Q: What does optPBE-vdW give for tetragonal ordered La₂Sn₀.₅Si₀.₅Ge₂ (#83) (remark: doubtful)?
A: The mean density of states in a window of roughly ±0.2 eV centred on EF is 0.474 states/eV per atom.

Q: What does HSE12s give for monoclinic FeCo₃Si₂ (#12) (pressure: 10 GPa)?
A: The mean density of states in a window of roughly ±0.2 eV centred on EF is 0.089 states/eV per atom, the electron spin polarization in an energy window around EF is 99.65 % and the maximum spin magnetic moment on a single atom is 3.423 Bohr magnetons.

Q: What does HISS give for tetragonal AgHg₅Cu (#107)?
A: The mean density of states in a window of roughly ±0.2 eV centred on EF is 0.248 states/eV per atom.

Q: What does r2SCAN+D3(BJ) give for PdNb2S6 (C2/m)?
A: The mean density of states in a window of roughly ±0.2 eV centred on EF is 0.140 states/eV per atom.

Task: estimate the TPSS result for monoclinic NbPtS₂Se₂ (#6) (pressure: 3 GPa).
Answer: mean density of states in a window of roughly ±0.2 eV centred on EF 0.476 states/eV per atom

Q: What does HSE12 give for trigonal RuCoAg₂Al₆ (#156)?
A: The mean density of states in a window of roughly ±0.2 eV centred on EF is 0.246 states/eV per atom.

Q: What does PBEsol give for monoclinic Zr₄Pt₂NiPd (#6) ((001) biaxial strain, ε = -0.8%)?
A: The mean density of states in a window of roughly ±0.2 eV centred on EF is 0.771 states/eV per atom, the energy relative to the unstrained structure is 1.162 meV atom⁻¹ and the average in-plane stress (σxx + σyy)/2 (tensile > 0) is -1.187 GPa.

Q: What does LAK give for tetragonal CaPt₂GaPb (#129)?
A: The mean density of states in a window of roughly ±0.2 eV centred on EF is 0.475 states/eV per atom.

Task: estimate the r2SCAN+SOC result for MnRu2Zn (Fm-3m) (remark: not the ground state; doubtful).
Answer: mean density of states in a window of roughly ±0.2 eV centred on EF 0.807 states/eV per atom, maximum spin magnetic moment on a single atom 3.300 Bohr magnetons and largest magnitude of the atomic orbital moment μL 0.050 Bohr magnetons

Task: estimate the HSE06 result for trigonal Ga₇Bi₂ (#162).
Answer: mean density of states in a window of roughly ±0.2 eV centred on EF 0.411 states/eV per atom

Task: estimate the WC result for tetragonal TaNi₂Al₅ (#139) (pressure: 6 GPa).
Answer: mean density of states in a window of roughly ±0.2 eV centred on EF 0.282 states/eV per atom

Task: estimate the r2SCAN+rVV10 result for Al2W3 (R-3m).
Answer: mean density of states in a window of roughly ±0.2 eV centred on EF 0.476 states/eV per atom

Q: What does SCAN give for rhombohedral Mo₃Ru₂Cu₃ (#155)?
A: The mean density of states in a window of roughly ±0.2 eV centred on EF is 0.583 states/eV per atom.

Task: estimate the AM05 result for ScAuGa (P-6m2).
Answer: mean density of states in a window of roughly ±0.2 eV centred on EF 0.642 states/eV per atom and mean Fermi speed 4.561 10⁵ m/s

Task: estimate the r2SCAN result for hexagonal Ge₃Pb₂C₃ (#187).
Answer: mean density of states in a window of roughly ±0.2 eV centred on EF 0.415 states/eV per atom

Q: What does PBEsol give for Cu3AuAg6 (C2)?
A: The mean density of states in a window of roughly ±0.2 eV centred on EF is 0.267 states/eV per atom.

Task: estimate the MS-B86bl result for trigonal ordered GeMgSe₀.₅Te₁.₅ (#156).
Answer: mean density of states in a window of roughly ±0.2 eV centred on EF 0.175 states/eV per atom

Task: estimate the PBEsol result for LuAuSi (P-6m2) (+0.75% uniaxial strain along [0001]).
Answer: mean density of states in a window of roughly ±0.2 eV centred on EF 0.237 states/eV per atom, energy relative to the unstrained structure 0.379 meV atom⁻¹ and stress along the uniaxial loading direction (positive for tension) 0.862 GPa

Task: estimate the HSE03 result for tetragonal Mg₅PdIn₂ (#139) (remark: doubtful).
Answer: mean density of states in a window of roughly ±0.2 eV centred on EF 0.395 states/eV per atom

Task: estimate the LAK result for orthorhombic Ir₅Ni (#38) (pressure: 8 GPa).
Answer: mean density of states in a window of roughly ±0.2 eV centred on EF 1.238 states/eV per atom

Task: estimate the PBEsol result for trigonal TiWAlC (#164) (same cell size and shape as TiCrAlC).
Answer: mean density of states in a window of roughly ±0.2 eV centred on EF 0.311 states/eV per atom

Task: estimate the LDA result for hexagonal Mg₂Ag₃Cd₃ (#187) (-1.6% [11̄00] uniaxial strain).
Answer: mean density of states in a window of roughly ±0.2 eV centred on EF 0.298 states/eV per atom

Task: estimate the r2SCAN result for monoclinic FeTi₂Si₂ (#12) ((001) biaxial strain, ε∥ = -3%, ε⊥ = 0).
Answer: mean density of states in a window of roughly ±0.2 eV centred on EF 0.464 states/eV per atom, energy relative to the unstrained structure 36.87 meV atom⁻¹ and average in-plane stress (σxx + σyy)/2 (tensile > 0) -14.82 GPa

Task: estimate the OFR2 result for tetragonal Fe₄Ni (#87) (remark: doubtful: the average over energy may be far from the value at the Fermi level itself, and can even change the other way).
Answer: mean density of states in a window of roughly ±0.2 eV centred on EF 0.790 states/eV per atom

Task: estimate the rev-vdW-DF2 result for orthorhombic PbLi₄P₂ (#65).
Answer: mean density of states in a window of roughly ±0.2 eV centred on EF 0.386 states/eV per atom

Q: What does rSCAN give for tetragonal Pt₂Si (uniaxial strain ∥ [110]: +2%, transverse dimensions constant)?
A: The mean density of states in a window of roughly ±0.2 eV centred on EF is 0.265 states/eV per atom and the mean Fermi speed is 10.16 10⁵ m/s.

Task: estimate the HSE06 result for orthorhombic CoPt₃Ni₄ (#44) ((100) biaxial strain, ε = +1%).
Answer: mean density of states in a window of roughly ±0.2 eV centred on EF 0.337 states/eV per atom, electron spin polarization in an energy window around EF -37.29 % and maximum spin magnetic moment on a single atom 2.396 Bohr magnetons

Q: What does AM05 give for tetragonal Y₂Ni₃InGe₄ (#115) (remark: doubtful)?
A: The mean density of states in a window of roughly ±0.2 eV centred on EF is 0.342 states/eV per atom.

Task: estimate the LDA result for tetragonal Zr₅Ni₄Al (#83) (-0.8% [110] uniaxial strain).
Answer: mean density of states in a window of roughly ±0.2 eV centred on EF 0.716 states/eV per atom

Q: What does r2SCAN give for tetragonal WCo₂Ni (#123) (+1.2% [001] uniaxial strain) (remark: doubtful: the average over energy may be far from the value at the Fermi level itself, and can even change the other way)?
A: The mean density of states in a window of roughly ±0.2 eV centred on EF is 0.500 states/eV per atom.

Task: estimate the PBEsol result for tetragonal ScPt₂Cd (#123) (same cell size and shape as ScPt₂Zn).
Answer: mean density of states in a window of roughly ±0.2 eV centred on EF 0.265 states/eV per atom, mean Fermi speed 7.608 10⁵ m/s, shear modulus (VRH average) 54.00 GPa, polycrystalline Young's modulus (Hill) 150.6 GPa, C11 267.3 GPa and C12 257.8 GPa

Task: estimate the PBEsol result for rhombohedral Fe₂NiB₃ (#155).
Answer: mean density of states in a window of roughly ±0.2 eV centred on EF 0.709 states/eV per atom